Calculated properties

Formula; Symmetry; Theory; Electron effective mass [m_e]; measured
SrMg2Ga2N4; Cm; HSE06 with spin-orbit coupling where it matters, over all directions; 0.24; -
BiAsTe3; P2_1/m; r2SCAN+rVV10, without spin-orbit coupling, over all directions; 0.24; -
CuMg2GaS4; I-42m; DFT-r2SCAN; 0.26; -
8H-ZnS; -; r2SCAN+rVV10; 0.20; ZnS (phase not stated): electron mass 0.28 m_e (300 K)